Calculated properties

Crystal, System, Method, Remark, Length of the shortest tungsten–tungsten bond [Å], Longest W–W bond length [Å], Bond length between surface W and adsorbate C [Å]
adsorbate-free W(110), "surface W atom (bonded to 10 W, and to 2 C of the adsorbate; level with the adsorbate-free surface's top heavy atom; one of 2 alike) beside intact adsorbed HfCp(NMe2)3, coverage 0.88 per nm²", r²SCAN+rVV10, "partly dissociated, with a bond stretched by over 18%", 2.67, 3.25, 2.29